Calculations on the reaction Ru(cymene)(chd)* → Ru(cyclo[CH2CHCHCHCHCH])(cymene)* + H* on Ru(0001) precovered with 10.1 H per nm² (1.59 nm² cell, chd: 1,3-cyclohexadiene, cymene: p-cymene) with rev-vdW-DF2 (remark: this method missed its lab check on clean surfaces' barriers; the search may have missed a lower arrangement of the layer) yield an activation barrier from the adsorbed reactant of 0.65 eV and an energy of the transition state less that on the clean surface, both relative to the gas of 0.28 eV.
Calculations on a surface O atom (bonded to Ga, and to Ta of the adsorbate; 0.2 Å below the adsorbate-free surface's top heavy atom) beside intact adsorbed TaCl5 on pristine surface of amorphous InGaZnO4 (surface coverage 0.86 nm⁻²) with r2SCAN on r2SCAN+rVV10 geometries (remark: one small patch, and a learned potential made the glass; partly dissociated, with a bond stretched by over 18%; a bond of the surface opens) yield a Bader charge of O (ground state) of -1.12 e and a Bader charge of O (with the core hole, counting its charge) of -0.70 e.
Calculations on Ru/H/Si(100)-(2×1) (single Ru adatom, one H per dimer atom) (including reactive configurations with the surface) with r2SCAN+rVV10 (remark: this method missed its lab check; an atom lies within the surface; it reacts with the surface, and a lower structure may well be missing) yield a binding energy against the free atom (positive if bound) of 4.53 eV.
Calculations on the reaction [C2H3O2]* + AlMe2(OiPr) → Me* + [C2H3O2]AlMe(OiPr) (AlMe2(OiPr) = isopropoxodimethylaluminium) at a full inhibitor layer of acetic acid (bound by AcOH + OH* → C2H3O2* + H2O; 3.4 per nm²) on amorphous SiO2 surface bearing 4.1 OH groups per nm² (A = 1.45 nm², P = 10 Pa) with transition-state theory on HSE06-D3(BJ)//r2SCAN+rVV10 (remark: not checked against measurements; an unconfirmed saddle; one patch of a glass that a learned potential made; the slab has a lower form; with estimated vibrations) yield a log10 of the rate constant of the reaction from the adsorbed state in s⁻¹ (250 °C) of -4.0.
With PBEsol on rescaled r2SCAN geometries, we obtain for a free-standing 0.61 nm thick (111) film of cobalt disilicide (CoSi2) in No. 225 (6 atomic planes, both surfaces ending in Si 0.77 Å above the adjacent Co plane as cut, ordered Cl overlayer adsorbed on the upper surface at a coverage of 8.2 atoms nm⁻²) (remark: not checked against measurements) an adsorption energy per Cl atom (against ½ Cl2, negative if bound, without zero-point energy) of -1.84 eV.
Calculations on HBr adsorbed on Ir(111), with a quarter layer of O in fcc hollows (2×2) (coverage 0.98 per nm², intact) with RPBE (remark: at best metastable, as a reacted form is lower in r2SCAN+rVV10) yield a shortest bond from adsorbate Br to surface Ir of 2.85 Å.
Calculations on the gas-phase dissociation TiCl3(acac) → TiCl3 + acac (acac: acetylacetonato) with ωB97M-V//ωB97X-D3(BJ) (remark: not checked against measurements) yield a bond dissociation energy at 0 K of 3.59 eV.
With r2SCAN, we obtain for an Au substitutional on Hf in ordered Hf0.5Zr0.5O2 in No. 7 (ferroelectric orthorhombic phase with alternating (001) planes of Hf and Zr, q = -1) a Bader charge of Hf (one atom 4.8 Å from the defect's centre) of 2.66 e.
With r2SCAN ΔSCF on r2SCAN+rVV10 geometries, we obtain for a C atom (bonded to 3 C and Ru; one of 2 alike) of intact adsorbed tricarbonyl(2,3-dimethylbutadiene)ruthenium on hydroxylated monoclinic HfO2 (-111) facet with 2.3 terminal OH and 2.3 μ-OH groups per nm² (surface coverage 0.76 nm⁻²) (remark: not checked against measurements) a core-level C 1s binding-energy shift (relative to C bonded to 3 C and Ru in gaseous Ru(dmbd)(CO)3) of -0.13 eV, an initial-state part of the C 1s shift (relative to C bonded to 3 C and Ru in gaseous Ru(dmbd)(CO)3) of 0.72 eV and a final-state (screening) part of the C 1s shift (relative to C bonded to 3 C and Ru in gaseous Ru(dmbd)(CO)3) of -0.85 eV.